Simulation summary

Formula & Space group & Functional & Result \\
\hline
EuAl$_2$Se$_4$ & Cccm & r²SCAN+rVV10 & average Bader charge of Eu 1.50 e; average Bader charge of Al 2.23 e; average Bader charge of Se -1.49 e \\
La$_2$RuPt$_3$Ge$_4$ & P$\bar{4}$m2 & r2SCAN & average Bader charge of La 1.64 e; average Bader charge of Ru -0.42 e; average Bader charge of Pt -1.22 e; average Bader charge of Ge 0.20 e \\
AgGa$_4$ & Imma & r2SCAN & average Bader charge of Ag -0.21 e; average Bader charge of Ga 0.05 e \\
Y$_3$Fe$_2$Ge$_4$ & C2/m & r2SCAN & average Bader charge of Y 1.63 e; average Bader charge of Fe -0.10 e; average Bader charge of Ge -1.17 e \\
Ti$_4$MnCo$_3$ & P4/mmm & r2SCAN & average Bader charge of Ti 1.28 e; average Bader charge of Mn -1.24 e; average Bader charge of Co -1.29 e \\
actinium (Ac) & Fm$\bar{3}$m & r2SCAN & average Bader charge of Ac 0.00 e \\
YSc$_2$MgCu$_4$ & R$\bar{3}$m & r2SCAN & average Bader charge of Y 1.56 e; average Bader charge of Sc 1.47 e; average Bader charge of Mg 1.54 e; average Bader charge of Cu -1.51 e \\
C$_{10}$H$_{12}$AgF$_4$N$_2$NbO$_3$ & Cmme & r²SCAN+rVV10 & average Bader charge of F -0.72 e \\
W$_{13}$Mn$_3$ & Amm2 & r2SCAN & average Bader charge of W -0.05 e; average Bader charge of Mn 0.20 e \\
CaMnB$_4$ & Cmmm & r2SCAN & average Bader charge of Ca 1.35 e; average Bader charge of Mn 0.77 e; average Bader charge of B -0.53 e \\
PtCu$_2$Au & P4/mmm & r2SCAN & average Bader charge of Pt -0.46 e; average Bader charge of Cu 0.39 e; average Bader charge of Au -0.31 e \\
CaMgZn & Pnma & r2SCAN & average Bader charge of Ca 1.31 e; average Bader charge of Mg 1.07 e; average Bader charge of Zn -2.38 e \\
Mg2Te2O7 & Cm & r2SCAN & average Bader charge of Mg 1.77 e; average Bader charge of Te 2.89 e; average Bader charge of O -1.33 e \\
YSc$_5$Pt$_6$ & Cmmm & r2SCAN & average Bader charge of Y 1.75 e; average Bader charge of Sc 1.68 e; average Bader charge of Pt -1.69 e \\
C14H11NO & P-1 & r²SCAN+rVV10 & average Bader charge of C 0.11 e; average Bader charge of H 0.10 e; average Bader charge of O -1.24 e; average Bader charge of N -1.34 e \\
Cu$_2$ZnO$_4$ & I4$_1$/amd & r2SCAN & average Bader charge of Cu 1.34 e; average Bader charge of Zn 1.38 e; average Bader charge of O -1.01 e \\
SrCa$_3$Mn$_3$TiO$_{12}$ & Amm2 & r²SCAN+U & average Bader charge of Sr 1.62 e; average Bader charge of Ca 1.64 e; average Bader charge of Mn 2.04 e; average Bader charge of Ti 2.37 e; average Bader charge of O -1.25 e \\
Ba$_7$Al$_4$Bi$_9$ & Pmmn & r²SCAN+rVV10 & average Bader charge of Ba 1.30 e; average Bader charge of Al 1.29 e; average Bader charge of Bi -1.58 e \\
Am$_2$Bi & I4/mmm & r²SCAN+rVV10 & average Bader charge of Am 0.78 e; average Bader charge of Bi -1.56 e \\
LiCrCl$_4$ & Imma & r²SCAN+U & average Bader charge of Li 0.91 e; average Bader charge of Cr 1.66 e; average Bader charge of Cl -0.64 e \\
Ca$_2$Ir$_3$AuGe$_4$ & P$\bar{4}$m2 & r2SCAN & average Bader charge of Ca 1.45 e; average Bader charge of Ir -1.15 e; average Bader charge of Au -0.63 e; average Bader charge of Ge 0.30 e \\
Ca$_6$Cu$_2$Al & Immm & r2SCAN & average Bader charge of Ca 1.17 e; average Bader charge of Cu -1.75 e; average Bader charge of Al -2.64 e \\
Zr$_{10}$Ga$_6$C & P$\bar{3}$1m & r2SCAN & average Bader charge of Zr 1.24 e; average Bader charge of Ga -1.69 e; average Bader charge of C -2.22 e \\
Mg$_3$W$_2$Al$_{18}$ & Fd$\bar{3}$m & r2SCAN & average Bader charge of Mg 1.49 e; average Bader charge of W -5.70 e; average Bader charge of Al 0.39 e \\